ωB97M-V/SMD//B3LYP-D4 gives Int2 of Si-N bond breaking in SiF3-NHSi(CH3)3 by F⁻ in aqueous solution (cluster model of SiCN) (3 further explicit waters, etchant at 1 mol/L, associative path; at this point: adduct) a Si-N Wiberg bond order (bond to the leaving group) of 0.64, an intrinsic atomic orbital charge on the central Si of 1.94 e, an intrinsic atomic orbital charge on the leaving N of -1.16 e and a Si-O Wiberg bond order (new bond) of 0.32. ωB97M-V/SMD//B3LYP-D4 predicts that the third transition state in the aqueous cleavage of the Si-N bond of Si(OH)3-NHSi(NH2)3 (a cluster model of silicon nitride) by acid hydrolysis with H3O⁺ (3 further explicit waters, etchant at 1 mol/L, associative path; at this point: Si-N breaks) has a Si-N Wiberg bond order (bond to the leaving group) of 0.21, an intrinsic atomic orbital charge on the central Si of 1.89 e and an intrinsic atomic orbital charge on the leaving N of -0.98 e. ωB97M-V/SMD//B3LYP-D4 predicts that the intermediate in the aqueous cleavage of the Si-N bond of Si(OH)-NH at a corner of the cage Si4(NH)6, whose other corners bear H (a cluster model of silicon nitride) by F⁻ (3 further explicit waters, etchant at 1 mol/L, associative path; at this point: adduct) has a Si-N Wiberg bond order (bond to the leaving group) of 0.57, an intrinsic atomic orbital charge on the central Si of 1.76 e, an intrinsic atomic orbital charge on the leaving N of -1.16 e and a Si-F Wiberg bond order (new bond) of 0.40. ωB97M-V/SMD//B3LYP-D4 predicts that the first transition state for cleavage of the Si-N bond in the silicon nitride cluster model Si(NH2)2(OH)-N(SiH3)2 by aqueous H2PO4⁻ (3 further explicit waters, etchant at 1 mol/L, associative path; at this point: Si-O forms) has a Si-N Wiberg bond order (bond to the leaving group) of 0.73, an intrinsic atomic orbital charge on the central Si of 1.78 e, an intrinsic atomic orbital charge on the leaving N of -1.34 e and a Si-O Wiberg bond order (forming bond) of 0.16. ωB97M-V/SMD//B3LYP-D4 gives the intermediate in the aqueous cleavage of the Si-N bond of Si(NHSiH3)2(OH)-NHSiH3 (a cluster model of silicon nitride) by H2O2 (keeping its O-O bond) (3 further explicit waters, etchant at 1 mol/L, associative path; at this point: adduct) a Si-N Wiberg bond order (bond to the leaving group) of 0.41, an intrinsic atomic orbital charge on the central Si of 1.73 e and an intrinsic atomic orbital charge on the leaving N of -0.94 e. ωB97M-V/SMD//B3LYP-D4 gives the first intermediate of Si–N bond scission in SiF3-N(CH3)2 (SiCN cluster model) by aqueous HF2⁻ (3 further explicit waters, etchant at 1 mol/L, associative path; at this point: adduct) a Si-N Wiberg bond order (bond to the leaving group) of 0.72, an intrinsic atomic orbital charge on the central Si of 1.98 e and an intrinsic atomic orbital charge on the leaving N of -0.70 e. ωB97M-V/SMD//B3LYP-D4 predicts that the third transition state in the aqueous cleavage of the Si-N bond of SiF3-NHBH2 (a cluster model of SiBN) by F⁻ (3 further explicit waters, etchant at 1 mol/L, associative path; at this point: Si-N breaks and 3 H transfers) has a Si-N Wiberg bond order (bond to the leaving group) of 0.47, an intrinsic atomic orbital charge on the central Si of 1.95 e and an intrinsic atomic orbital charge on the leaving N of -0.93 e. ωB97M-V/SMD//B3LYP-D4 predicts that the third intermediate in breaking the Si-N bond of the SiCN model cluster SiF3-N(CH3)2 with HF in water (3 further explicit waters, etchant at 1 mol/L, associative path; at this point: adduct) has a Si-N Wiberg bond order (bond to the leaving group) of 0.43, an intrinsic atomic orbital charge on the central Si of 1.97 e, an intrinsic atomic orbital charge on the leaving N of -0.48 e and a Si-O Wiberg bond order (new bond) of 0.40. ωB97M-V/SMD//B3LYP-D4 gives the second intermediate in the aqueous cleavage of the Si-N bond of Si(SiH3)2(NH2)-NHSiH3 (a cluster model of silicon-rich nitride) by water (helped by H3PO4) (3 further explicit waters, etchant at 1 mol/L, associative path; at this point: adduct) a Si-N Wiberg bond order (bond to the leaving group) of 0.39, an intrinsic atomic orbital charge on the central Si of 0.91 e, an intrinsic atomic orbital charge on the leaving N of -0.95 e and a Si-O Wiberg bond order (new bond) of 0.67. ωB97M-V/SMD//B3LYP-D4 gives the third transition state in the aqueous cleavage of the Si-N bond of SiF3-NHBH2 (a cluster model of SiBN) by water (helped by H3PO4) (3 further explicit waters, etchant at 1 mol/L, associative path; at this point: H transfer) a Si-N Wiberg bond order (bond to the leaving group) of 0.55, an intrinsic atomic orbital charge on the central Si of 2.00 e and an intrinsic atomic orbital charge on the leaving N of -0.92 e. ωB97M-V/SMD//B3LYP-D4 predicts that the second TS of Si-N bond scission by the H2F3⁻ ion in aqueous solution (Si(OH)F2-NHSiH3 cluster model of silicon nitride) (3 further explicit waters, etchant at 1 mol/L, associative path; at this point: 2 H transfers) has a Si-N Wiberg bond order (bond to the leaving group) of 0.61, an intrinsic atomic orbital charge on the central Si of 1.97 e and an intrinsic atomic orbital charge on the leaving N of -1.08 e. ωB97M-V/SMD//B3LYP-D4 gives the third intermediate in the aqueous cleavage of the Si-N bond of SiF3-NHSiH3 (a cluster model of silicon nitride) by acid hydrolysis with H3O⁺ (6 further explicit waters, etchant at 1 mol/L, associative path; at this point: adduct) a Si-N Wiberg bond order (bond to the leaving group) of 0.46, an intrinsic atomic orbital charge on the central Si of 2.00 e, an intrinsic atomic orbital charge on the leaving N of -0.95 e and a Si-O Wiberg bond order (new bond) of 0.74. ωB97M-V/SMD//B3LYP-D4 predicts that the third intermediate in the aqueous cleavage of the Si-N bond of SiF2-NH in the ring SiF2NH(SiH2NH)3 (a cluster model of silicon nitride) by HF (3 further explicit waters, etchant at 1 mol/L, associative path; at this point: adduct) has a Si-N Wiberg bond order (bond to the leaving group) of 0.42, an intrinsic atomic orbital charge on the central Si of 1.89 e, an intrinsic atomic orbital charge on the leaving N of -0.94 e and a Si-O Wiberg bond order (new bond) of 0.41. ωB97M-V/SMD//B3LYP-D4 gives the first transition state in the aqueous cleavage of the Si-N bond of Si(CH3)(OH)2-NHSiH3 (a cluster model of SiCN) by OH⁻ with N(CH3)4⁺ (3 further explicit waters, etchant at 1 mol/L, its parts already together, associative path; at this point: Si-O forms and H transfer) a Si-N Wiberg bond order (bond to the leaving group) of 0.75, an intrinsic atomic orbital charge on the central Si of 1.74 e, an intrinsic atomic orbital charge on the leaving N of -1.19 e and a Si-O Wiberg bond order (forming bond) of 0.19. ωB97M-V/SMD//B3LYP-D4 predicts that intermediate 2 of the aqueous Si(OH)2F-NHSiH3 + H2PO4⁻ reaction (silicon nitride cluster model, Si–N cleavage) (3 further explicit waters, etchant at 1 mol/L, associative path; at this point: adduct) has a Si-N Wiberg bond order (bond to the leaving group) of 0.40, an intrinsic atomic orbital charge on the central Si of 1.90 e and an intrinsic atomic orbital charge on the leaving N of -0.95 e. ωB97M-V/SMD//B3LYP-D4 gives the first intermediate in the aqueous cleavage of the Si-N bond of SiCl(OH)2-NHSiH3 (a cluster model of nitride with leftover Cl) by HF2⁻ with NH4⁺ (3 further explicit waters, etchant at 1 mol/L, its parts already together, associative path; at this point: adduct) a Si-N Wiberg bond order (bond to the leaving group) of 0.72, an intrinsic atomic orbital charge on the central Si of 1.77 e, an intrinsic atomic orbital charge on the leaving N of -1.17 e and a Si-F Wiberg bond order (new bond) of 0.46. ωB97M-V/SMD//B3LYP-D4 predicts that the third transition state in the aqueous cleavage of the Si-N bond of SiF3-NHBH2 (a cluster model of SiBN) by H3PO4 (3 further explicit waters, etchant at 1 mol/L, associative path; at this point: Si-N breaks) has a Si-N Wiberg bond order (bond to the leaving group) of 0.21, an intrinsic atomic orbital charge on the central Si of 2.08 e and an intrinsic atomic orbital charge on the leaving N of -0.81 e. ωB97M-V/SMD//B3LYP-D4 predicts that the second transition state in the aqueous cleavage of the Si-N bond of Si(NH2)F2-N(SiH3)2 (a silicon nitride cluster model) by H3PO4 with H3O⁺ (3 further explicit waters, etchant at 1 mol/L, its parts already together, associative path; at this point: Si-O forms) has a Si-N Wiberg bond order (bond to the leaving group) of 0.72, an intrinsic atomic orbital charge on the central Si of 1.91 e, an intrinsic atomic orbital charge on the leaving N of -1.34 e and a Si-O Wiberg bond order (forming bond) of 0.07. ωB97M-V/SMD//B3LYP-D4 predicts that the fourth intermediate in the aqueous cleavage of the Si-N bond of SiF3-N(SiH3)2 (a cluster model of silicon nitride) by water (2 further explicit waters, in pure water, associative path; at this point: adduct) has a Si-N Wiberg bond order (bond to the leaving group) of 0.44, an intrinsic atomic orbital charge on the central Si of 2.00 e, an intrinsic atomic orbital charge on the leaving N of -1.12 e and a Si-O Wiberg bond order (new bond) of 0.71. ωB97M-V/SMD//B3LYP-D4 gives the third transition state of OH⁻ attack on the silicon nitride model cluster SiF3-N(SiH3)2 in aqueous solution (Si–N cleavage pathway) (4 further explicit waters, etchant at 1 mol/L, associative path; at this point: Si-N breaks and 2 H transfers) a Si-N Wiberg bond order (bond to the leaving group) of 0.47, an intrinsic atomic orbital charge on the central Si of 1.98 e and an intrinsic atomic orbital charge on the leaving N of -1.20 e. ωB97M-V/SMD//B3LYP-D4 gives the third transition state in the aqueous cleavage of the Si-N bond of Si(NH2)2(OH)-NH2 (a cluster model of silicon nitride) by HF with HCl (3 further explicit waters, etchant at 1 mol/L, its parts already together, associative path; at this point: 2 H transfers) a Si-N Wiberg bond order (bond to the leaving group) of 0.45, an intrinsic atomic orbital charge on the central Si of 1.81 e and an intrinsic atomic orbital charge on the leaving N of -0.77 e. ωB97M-V/SMD//B3LYP-D4 predicts that the fourth intermediate in the aqueous cleavage of the Si-N bond of SiF3-N(SiH3)2 (a cluster model of silicon nitride) by H3PO4 (2 further explicit waters, etchant at 1 mol/L, associative path; at this point: adduct) has a Si-N Wiberg bond order (bond to the leaving group) of 0.41, an intrinsic atomic orbital charge on the central Si of 1.92 e and an intrinsic atomic orbital charge on the leaving N of -1.09 e. ωB97M-V/SMD//B3LYP-D4 predicts that intermediate 2 of the aqueous Si(NHSiH3)2(NH2)-NHSiH3 + HF2⁻ reaction (silicon nitride cluster model, Si–N cleavage) (3 further explicit waters, etchant at 1 mol/L, associative path; at this point: adduct) has a Si-N Wiberg bond order (bond to the leaving group) of 0.79 and an intrinsic atomic orbital charge on the leaving N of -1.17 e. ωB97M-V/SMD//B3LYP-D4 gives the second TS of Si-N bond scission by the OH⁻ ion in aqueous solution (Si(OH)3-NH2 cluster model of silicon nitride) (6 further explicit waters, etchant at 1 mol/L, associative path; at this point: Si-N breaks) a Si-N Wiberg bond order (bond to the leaving group) of 0.18, an intrinsic atomic orbital charge on the central Si of 1.84 e and an intrinsic atomic orbital charge on the leaving N of -0.80 e.